First-principles data

Compound & Symmetry & Theory & Result \\
\hline
triclinic C$_{6}$H$_{8}$F$_{5}$NS & P$\bar{1}$ & r2SCAN+rVV10 & stiffness coefficient c$_{11}$ 20.7 GPa; stiffness coefficient c$_{12}$ 11.9 GPa; stiffness coefficient c$_{13}$ 11.6 GPa; stiffness coefficient c$_{22}$ 17.9 GPa; stiffness coefficient c$_{23}$ 9.9 GPa; stiffness coefficient c$_{33}$ 21.5 GPa \\
triclinic LiMn$_{2}$(PO$_{4}$)$_{2}$·2H$_{2}$O & P1 & r2SCAN+U shifted to the HSE06 gap & theoretical onset–gap separation (E$_{onset}$ − E$_{gap}$) 0.03 eV; energy at which direct absorption first reaches 10 per micrometre 4.30 eV; α$_{dir}$(589 nm) 0.00 per μm; ideal solar cell efficiency η (thickness L = 0.5 μm, direct absorption) 7.3 % \\